{"formula": "SrLaON", "sg": "Pbcm", "xc": "r2SCAN", "mh* along c [m0]": 0.37, "hole effective mass along the b axis [m0]": 3.3}
{"formula": "(C4H8N10)Cl2·2H2O", "sg": "P-1", "xc": "r2SCAN+rVV10", "hole mass 7° off the c-axis [m0]": 2.0, "valence-band hole effective mass at an angle of 5° to the reciprocal axis a* [m0]": 5.5, "effective mass of holes at 6° to the ac-plane normal [m0]": 14}
{"formula": "Ag2ScGaS4", "sg": "I-4", "xc": "r2SCAN", "m* of holes parallel to the (001) plane [m0]": 3.3, "mh* along c [m0]": 3.2}
{"formula": "LuZn3GaO6", "sg": "R3m", "xc": "r2SCAN", "m* of holes parallel to the (001) plane [m0]": 1.5}
{"formula": "Ca2InGaTe5", "sg": "Cmc2_1", "xc": "r2SCAN+rVV10", "mh* along c [m0]": 0.60, "hole effective mass along [100] [m0]": 0.89, "hole effective mass along the b axis [m0]": 3.1}
{"formula": "C16H14K2N6O5", "sg": "C2", "xc": "r2SCAN+rVV10", "hole effective mass along the b axis [m0]": 4.7}
{"formula": "Na2Cr3Cl8", "sg": "C2/m", "xc": "r2SCAN+U+rVV10", "mh* along c [m0]": 13}
{"formula": "Rb2KCl3", "sg": "Immm", "xc": "r2SCAN+rVV10", "mh* along c [m0]": 4.0, "hole effective mass along [100] [m0]": 4.0, "hole effective mass along the b axis [m0]": 4.0}
{"formula": "Na2Mn2Br7", "sg": "C2/m", "xc": "r2SCAN+U+rVV10", "hole mass 22° off [10−1] [m0]": 1.3, "hole mass 12° off [101] [m0]": 2.7, "hole effective mass along the b axis [m0]": 5.3}
{"formula": "Rb3CaPb2F9", "sg": "P-3m1", "xc": "r2SCAN", "m* of holes parallel to the (001) plane [m0]": 1.0, "mh* along c [m0]": 1.2}
{"formula": "C18H15CrNO3", "sg": "P-1", "xc": "r2SCAN+rVV10", "hole mass 9° off [101] [m0]": 29}
{"formula": "CaBiFeO5", "sg": "P2_1/c", "xc": "r2SCAN+U", "hole effective mass along the b axis [m0]": 8.7, "hole mass 12° off the c-axis [m0]": 8.8, "valence-band hole effective mass at an angle of 12° to the reciprocal axis a* [m0]": 27}
{"formula": "Ba3MnMo2O9", "sg": "C2", "xc": "r2SCAN+U", "hole effective mass along [100] [m0]": 1.5, "hole effective mass along the b axis [m0]": 3.4, "mh* along c [m0]": 6.2}
{"formula": "CaCu2GeSe4", "sg": "I-42m", "xc": "r2SCAN", "m* of holes parallel to the (001) plane [m0]": 1.0, "mh* along c [m0]": 0.65}
{"formula": "Yb(NO3)3", "sg": "P2_1/c", "xc": "r2SCAN+rVV10", "hole effective mass along the b axis [m0]": 2.6}
{"formula": "LiThAsO", "sg": "P4/nmm", "xc": "r2SCAN", "m* of holes parallel to the (001) plane [m0]": 0.26, "mh* along c [m0]": 1.0}
{"formula": "Sr4AlRuO8", "sg": "Cmmm", "xc": "r2SCAN", "mh* along c [m0]": 3.7, "hole effective mass along [100] [m0]": 4.2, "hole effective mass along the b axis [m0]": 7.5}
{"formula": "Fr2B2S5", "sg": "Cmcm", "xc": "r2SCAN+rVV10", "hole effective mass along the b axis [m0]": 0.93, "hole effective mass along [100] [m0]": 1.3, "mh* along c [m0]": 5.2}
{"formula": "KZnAsCl6", "sg": "P312", "xc": "r2SCAN+rVV10", "m* of holes parallel to the (001) plane [m0]": 16, "mh* along c [m0]": 12}
{"formula": "K3NaPu2O9", "sg": "P-3m1", "xc": "r2SCAN", "m* of holes parallel to the (001) plane [m0]": 5.8, "mh* along c [m0]": 2.0}
{"formula": "C26H26F6N8O6Si", "sg": "P-1", "xc": "r2SCAN+rVV10", "hole effective mass along the b axis [m0]": 2.6, "hole eff. mass (5° from a) [m0]": 6.2}
{"formula": "KSi2O3N", "sg": "P6_322", "xc": "r2SCAN", "m* of holes parallel to the (001) plane [m0]": 10, "mh* along c [m0]": 1.0}
{"formula": "Y2MgMnO6", "sg": "P2_1/c", "xc": "r2SCAN+U", "hole effective mass at 9° from the normal to the ab plane [m0]": 2.0, "hole effective mass along the b axis [m0]": 9.4, "hole eff. mass (9° from a) [m0]": 10}
{"formula": "NaV2O6H", "sg": "C2/c", "xc": "r2SCAN", "hole mass 17° off the c-axis [m0]": 10, "valence-band hole effective mass at an angle of 17° to the reciprocal axis a* [m0]": 16, "hole effective mass along the b axis [m0]": 20}
{"formula": "wurtz-stannite Cu2CdSiSe4", "xc": "r2SCAN", "hole effective mass along [100] [m0]": 0.40, "mh* along c [m0]": 1.8, "hole effective mass along the b axis [m0]": 1.9}
{"formula": "CsWH2F8", "sg": "P-1", "xc": "r2SCAN+U", "hole mass 10° off the c-axis [m0]": 5.0, "hole mass 16° off [1−10] [m0]": 8.0}
{"formula": "Y3Mg2Sb3O14", "sg": "R-3m", "xc": "r2SCAN", "m* of holes parallel to the (001) plane [m0]": 4.3, "mh* along c [m0]": 1.0}
{"formula": "Ba2Nb6O15(TeO3)2", "sg": "C2/m", "xc": "r2SCAN", "hole effective mass along [100] [m0]": 2.1, "hole effective mass along the b axis [m0]": 4.3, "hole effective mass mh* normal to the (001) plane [m0]": 47}
{"formula": "RbRuF5", "sg": "C2/c", "xc": "r2SCAN", "mh* along c [m0]": 3.4}
{"formula": "C20H14Cl6Hg3N4", "sg": "P-1", "xc": "r2SCAN+rVV10", "hole mass 2° off [101] [m0]": 1.6, "hole mass 23° off [10−1] [m0]": 5.9, "effective mass of holes at 4° to the ac-plane normal [m0]": 39}
{"formula": "CuCr2O7·2H2O", "sg": "P21/c", "xc": "r2SCAN+rVV10", "valence-band hole effective mass at an angle of 16° to the reciprocal axis a* [m0]": 12, "hole effective mass along the b axis [m0]": 15}
{"formula": "CaEu2V2O8", "sg": "R-3m", "xc": "r2SCAN", "mh* along c [m0]": 41}